ordered PbS₀.₂₅Se₀.₇₅ [Pmm2], indium incorporated on the lead sublattice (site 3 of 3), 25% In doping | r2SCAN+rVV10 | theoretical HOMO-LUMO gap: 0.000 eV
Ir₃Cu₂ [R3̄m], (101̄1) face, film 9.2 angstroms in thickness | DFT-r2SCAN | workfunction: 5.09 eV
Al₂Se₅ [C2/m], neutral aluminum vacancy, simulation box of 42 atoms | rVV10 (remark: doubtful: the moment doesn't fit the electron count, so bands are partly filled on this k-mesh) | net spin magnetisation per cell: 0.750 μB | maximum local spin moment: 0.081 μB
Ag₅Cu [Amm2] | DFT-HSE06 | DOS near E_F (about ±0.2 eV): 0.248 states/eV per atom
Pt₃Al [I4/mcm], nickel incorporated on the platinum sublattice (site 1 of 2), 1 of 24 replaced | DFT-PBEsol | substitution energy E_sub: 0.37 eV
In₂GaP₂As [Cm], (010) face, film 4.1 angstroms in thickness | DFT-PBEsol | surface energy σ: 0.54 J m⁻²
In₈Te₂Se₃S₃ [Pm], neutral indium-on-tellurium antisite (site 2 of 2), simulation box of 32 atoms | r2SCAN+D4 (remark: doubtful) | net spin magnetisation per cell: 0.333 μB | maximum local spin moment: 0.034 μB
NiTeS, neutral sulfur vacancy in a sheet, simulation box of 36 atoms | DFT (LDA) (remark: doubtful) | workfunction: 4.54 eV
Mn₇PdN₂ [P4/mmm], carbon incorporated on the nitrogen sublattice, 1 of 8 replaced | DFT-PBEsol (remark: doubtful) | unit cell dimension a: 3.702 Å | lattice constant c: 7.679 Å | average of the 6 shortest interatomic distances from the doping site: 1.891 Å | relative change in mean atomic volume: 0.309 %
YNbN₂O [Ima2] | DFT-PBEsol | bulk modulus B_0: 200 GPa
HfNbSn [I4/mmm] | rMS-RPBEl (remark: doubtful: it includes the strain energy of another functional's geometry) | formation energy from the elements: -0.36 eV/atom
InGaS₃ [Cmc2₁], sheet, layer count 2 | r2SCAN+D3(BJ) | CBM depth below vacuum: 4.54 eV
LaYBiTe [R3m], selenium incorporated on the tellurium sublattice, 1 of 7 replaced | r2SCAN+D3(BJ) | substitution energy E_sub: -0.64 eV
In₂Ga₂N₃As [R3m] | DFT-PBEsol | average volume per atom: 16.0 A^3/atom
Co3Ni4Cu [P2/m], neutral Ni-on-Co antisite (site 1 of 2), 32-atom cell | DFT-r2SCAN | DOS near E_F (about ±0.4 eV): 0.974 states/eV per atom | spin polarization near the Fermi level: -74.61 % | net spin magnetisation per cell: 32.47 μB | maximum local spin moment: 1.993 μB
Ti₃Si₂Ge₄ [C2] | DFT (LDA) | DOS near E_F (about ±0.4 eV): 0.456 states/eV per atom